First-principles data

Within DFT (r2SCAN), a dilute Mg solute in Ta3Ni20B6 (space group Fm-3m) (remark: it replaces Ta) is found to have a heat of solution at saturation of 0.03 eV and a change of volume of 0.2 Å³ per solute atom.
Ga as a dilute alloying solute in orthorhombic nickel monosilicide (space group No. 62) was studied in DFT (r2SCAN) (remark: it replaces Si), where its heat of solution at saturation equals 0.13 eV and its change of volume equals 1.9 Å³ per solute atom.
S as a dilute alloying solute in Ir3Ge7 (space group No. 229) was studied in DFT (r2SCAN) (remark: it replaces Ge), where its heat of solution at saturation equals 1.84 eV and its change of volume equals 3.3 Å³ per solute atom.
A dilute Si solute in IrSn4 (space group P3121) was studied in DFT (r2SCAN) (remark: it replaces Sn), where its heat of solution at saturation equals 0.89 eV and its change of volume equals -7.6 Å³ per solute atom.